Computed values

compound, symmetry, system, method, result
monoclinic Cu2Ta4O11, "C2/c, no. 15", compare: mixture, DFT (LDA), V0 (LDA) 11.93 Å^3/atom; formation energy in the local density approximation -2.673 eV/atom
Ti3Co20B6, Fm-3m, compare: mixture, DFT (LDA), V0 (LDA) 9.26 Å^3/atom; formation energy in the local density approximation -0.425 eV/atom; maximum local magnetic moment (LDA) 0.85 μ_B